PBEsol predicts that Mg₃Cd₃Se₄Te₂ (P3m1) has an electron band mass of 0.11 m0.
SG4 gives AgZnNbO4 (I-4) (-1.5% biaxial strain in the (001) plane) an electron band mass of 0.61 m0.
mBEEF gives BiSbSe2Te (R-3m) an electron band mass of 0.15 m0.
TM gives CdAl₂O₄ (P4̄2m) an electron band mass of 0.34 m0.
TASK gives K6O2ClBr (Cmmm) an electron band mass of 0.51 m0.
PBEsol predicts that Ga₂Al₄AsSb₅ (Pmm2) has an electron band mass of 0.13 m0.
TASK predicts that Be₂CuInTe₄ (I4̄2m) has an electron band mass of 0.34 m0.
SOGGA11 predicts that InTlCl₆ (R3̄) has an electron band mass of 0.69 m0.